dangling bond of Ge3≡Ge• type near the Ge(001)/SiO2 interface, 0.7 Å into the Ge from interface 1, total charge 0, reaction: Ge• + NH3 → Ge-NH2 + H
functional: RPBE
remark: one path at one site in one model; the released atom ends up bonded, not free; the bonds that change differ from those named; not checked against measurements
energy of the transition state relative to the neutral dangling bond alone and NH3 in the gas: 2.44 eV

a Ga dangling bond (backed by three N) near the interface of HfO2 on GaN(0001), 0.7 Å into the GaN from interface 1, the Ga face, (0001), of GaN against HfO2, total charge 0, reaction: Ga• + NH3 → Ga-NH2 + H
functional: HSE06
remark: one path at one site in one model; the released atom ends up bonded, not free; the path may cross electronic states; an end point may not be fully relaxed; may include a change elsewhere in the stack; more than one step, with one saddle converged; not checked against measurements
energy of the transition state relative to the neutral dangling bond alone and NH3 in the gas: 1.20 eV